First-principles data

Formula & Case & Functional & Remark & Result \\
\hline
normal As-As bond close to the interface between Al$_2$O$_3$ and the As-terminated GaAs(001) surface & 1.0 Å into the GaAs from interface 1, the upper As-terminated (001) face of GaAs against Al2O3, total charge 0, reaction: As-As + H2O → As-OH + H-As & r2SCAN+rVV10 + transition-state theory with a kT/h prefactor & one path at one site in one model; an end point may not be fully relaxed; more than one step, with one saddle converged; not checked against measurements & log10 of the zero-point-corrected forward rate per second (at 125 °C) -6.5; log10 of the zero-point-corrected forward rate per second (at 400 °C) 1.7; log10 of the zero-point-corrected reverse rate per second (at 125 °C) 8.3; log10 of the zero-point-corrected reverse rate per second (at 400 °C) 10.4 \\
gas-phase dissociative electron attachment e⁻ + MoCl(OEt) → Mo(OEt) + Cl⁻ & - & r2SCAN-D4//ωB97X-D3(BJ) & not checked against measurements & thermochemical threshold energy at 0 K 0.75 eV \\
clean ruthenium (0001) surface & ordered monolayer of the carboxylic acid C12H24O2 (R-COOH → RCOO* + ½ H2, R = undecyl), 3.97 molecules per nm², 1 per cell & rev-vdW-DF2 & - & number of gauche bonds in the tails 0 per cell; mean number of bonds to the surface 2 per molecule; mean bond length from the molecule's O to the surface's Ru 2.10 Å \\
hydroxylated monoclinic ZrO2(-111), with 4.5 bridging OH per nm² & O atom (in C5H9O2; bonded to C, and to Zr of the surface; accepting an H bond from O; one of 2 alike) of reacted tBuCOOH (split into C5H9O2 (on Zr) and H (on O)), coverage 0.75 per nm² & r2SCAN on r2SCAN+rVV10 geometries & other products may be lower & Bader charge of O (ground state) -1.27 e; Bader charge of O (with the core hole, counting its charge) -0.74 e; adsorbate's gain of Bader electrons with the core hole (which overstates the charge transfer) 0.19; range of the initial-state O 1s shifts over the like atoms (highest less lowest) 0.10 eV \\
the gas-phase reaction Si(NHMe)(OMe)3 → SiH(OMe)3 + HN=CH2 & - & PBE0-D3(BJ) & - & magnitude of the transition state's imaginary frequency 546 cm-1; C-H distance in the transition state (breaking bond) 1.613 Å; Si-N distance in the transition state (breaking bond) 2.081 Å; Si-H distance in the transition state (forming bond) 1.606 Å \\
Mo(OH)N on β-Mo$_2$N(001) with both Mo and N atoms in the terminating layer & - & RPBE//rev-vdW-DF2 & the same calculation in rev-vdW-DF2 missed its lab check & formation energy (against Mo(s), NH3(g), H2O(g) and H2(g)) 0.15 eV \\
Cu substituting for Ni at the Σ7 (321)[-111] symmetric tilt grain boundary in CsCl-type NiAl & one solute atom per 0.92 nm² & PBEsol & not checked against measurements & Rice-Wang change in the work of separation per solute atom (negative if embrittling) (solute at its most stable site on either fracture surface) -0.20 eV \\
amorphous phase of HfO$_2$ & reaction Hf-O + HF → Hf-F + H-O of one molecule with one Hf-O bond, at one 1.92 Å bond picked for a low transition state and for a low product, with the attacked Hf bonded to 7 O, and the leaving O to 2 Hf at an angle of 113° to the bond, in the product & r2SCAN+rVV10 & a learned potential made the glass; other bonds change too; the molecule falls apart with no barrier; the attacked bond doesn't fully break & distance from the attacked Hf to the leaving O 2.06 Å; distance from the attacked Hf to the molecule's F 2.24 Å; distance from the molecule's F to the transferred H 2.02 Å; distance from the leaving O to the transferred H 0.97 Å \\